First-principles data

Within HSE06, MnNi4Si4Ge2 (C2) (remark: doubtful: it includes the strain energy of another functional's geometry) is found to have an energy of mixing ΔE_mix (reference states: MnNi4Ge6 and MnNi4Si6, both in space group I-42m) of 0.487 meV/atom. Within HSE06, MnNi4Si5Ge (Cm) (remark: doubtful: it includes the strain energy of another functional's geometry) is found to have an energy of mixing ΔE_mix (reference states: MnNi4Ge6 and MnNi4Si6, both in space group I-42m) of 2.053 meV/atom.